DFT results

When HfSe2 (P-3m1) is measured, a = 3.748 Å (CdI2 type) and the density is 7.46 g/cm³. Within PBE+D3(BJ), 1T-HfSe2 [P-3m1] is found to have a lattice parameter a of 3.717 Å, a c of 6.066 Å, a volumetric mass density of 7.698 g/cm³, a mean nearest-neighbour (NN) spacing of 2.669 Å and an average spacing between neighboring layers of 6.066 Å.
Within B3LYP, GaInAl2O6 [R3, No. 146] (remark: doubtful: it includes the strain energy of another functional's geometry) is found to have an excess enthalpy over a mechanical mixture of R3c AlInO3 and R3c AlGaO3 of 15.60 meV atom⁻¹.